formula  symmetry  case  method  result
Sn3Ge5  Cm  -  DFT-HSE06  mean density of states in a window of roughly ±0.2 eV centred on EF 0.025 states/eV per atom
ScLa  P4/nmm  -  DFT-PBEsol  mean density of states in a window of roughly ±0.2 eV centred on EF 1.818 states/eV per atom; intraband plasma frequency ωp (isotropic average) 3.618 eV; basal-plane Drude plasma energy ħω_p 4.192 eV; intraband plasma frequency ωp (E ∥ c) 2.027 eV; product of resistivity and electron mean free path, averaged over directions 11.39 10⁻¹⁶ Ω m²; resistivity–mean free path product in the basal plane 8.722 10⁻¹⁶ Ω m²
L12 Co3Pt  -  -  r²SCAN+SOC  mean density of states in a window of roughly ±0.2 eV centred on EF 0.736 states/eV per atom; highest spin magnetic moment among all atomic sites 2.061 μ_B; largest absolute orbital contribution to an atom's magnetic moment 0.076 μ_B
AlB2-type VB2  No. 191  -  DFT (LDA)  mean density of states in a window of roughly ±0.2 eV centred on EF 0.391 states/eV per atom; average band velocity magnitude at EF 5.037 10⁵ m/s
ZrMoSe3Te  No. 156  (0001) in-plane biaxial strain of -0.5%  rVV10  mean density of states in a window of roughly ±0.2 eV centred on EF 0.468 states/eV per atom; strain energy 0.582 meV/atom; mean in-plane stress σ∥ (positive = tensile) -0.560 GPa
RuNi  No. 166  -  DFT-PBEsol  mean density of states in a window of roughly ±0.2 eV centred on EF 1.350 states/eV per atom; average band velocity magnitude at EF 3.631 10⁵ m/s
Ti2WPd  No. 123  -  LAK  mean density of states in a window of roughly ±0.2 eV centred on EF 0.698 states/eV per atom; average band velocity magnitude at EF 3.811 10⁵ m/s
TaVNi6  No. 65  under uniaxial strain of +3% in the [100] direction, other dimensions fixed  MN15-L  mean density of states in a window of roughly ±0.2 eV centred on EF 0.502 states/eV per atom
Mo2Pd5Ir  No. 38  -  DFT-HSE06  mean density of states in a window of roughly ±0.2 eV centred on EF 0.484 states/eV per atom
Mo2Al  No. 164  -  vdW-DF2  mean density of states in a window of roughly ±0.2 eV centred on EF 0.551 states/eV per atom; average band velocity magnitude at EF 5.471 10⁵ m/s
Ba2CuZnGe2  No. 187  -  DFT (LDA)  mean density of states in a window of roughly ±0.2 eV centred on EF 0.516 states/eV per atom
VCr3  No. 71  -  DFT-HSE06  mean density of states in a window of roughly ±0.2 eV centred on EF 0.389 states/eV per atom; average band velocity magnitude at EF 6.851 10⁵ m/s; shear modulus (VRH average) 110.4 GPa; isotropic Young's modulus in the Voigt–Reuss–Hill (VRH) scheme 292.0 GPa; Poisson's ratio (Hill) 0.323; speed of sound (longitudinal, polycrystalline) 7.513 km s⁻¹